Computed values

Compound & Symmetry & System & Method & Remark & Result & measured \\
\hline
HfTi5N6 & P2/m & neutral nitrogen monovacancy (site 3 of 4), 24-atom supercell, referenced to the pure elements & PBEsol & - & formation energy 2.9 eV & - \\
wurtzite GaP & P63mc & (11-20) surface, 7.8 Å film & revPBE & - & VBM depth below vacuum 5.5 eV & GaP (F-43m): ionisation energy = 6.01 eV \\
PtAl4 & I4/m & - & PET-OMAD-S (machine-learned potential) & - & mean atomic volume 15 Å3/atom & - \\
PdNiGeSi & Pmc21 & - & PET-OMat-S (machine-learned potential) & - & mean atomic volume 14 Å3/atom & - \\
As2Se3 & C2/m & - & PBE+D3(BJ) & - & conduction-band effective mass 0.21 m_0 & As2Se3 (phase not stated): electron mass = 0.36 m_e \\
pyrite-type RuS2 & Pa-3 & neutral S vacancy, 24-atom cell, Ru-rich & PBEsol & - & formation energy 2.9 eV & - \\
Cd4ZnS3Se2 & R3m & - & MACE-MPA-0 (machine-learned potential) & - & B0 47 GPa & - \\
YTaW4 & F-43m & zirconium on the tantalum site, 1 in every 4 substituted & PBEsol & - & substitutional energy -0.5 eV & - \\
BeZnSnGeP4(100) & I-4 & 13.5-Å-thick slab & r2SCAN & - & VBM depth below vacuum 5.1 eV & - \\
NiPt(10-10) & R-3m & 3.9-Å-thick slab & PET-OMat-S (machine-learned potential) & - & specific surface energy 1.9 J/m^2 & - \\
MnCoAs(100) & P4/nmm & 9.0-Å-thick slab & PBEsol & - & vacuum work function 4.6 eV & - \\
beta-Bi2O3(001) & - & 11.1-Å-thick slab & r2SCAN+rVV10 & doubtful: it includes the strain energy of another functional's geometry & specific surface energy 0.8 J/m^2 & - \\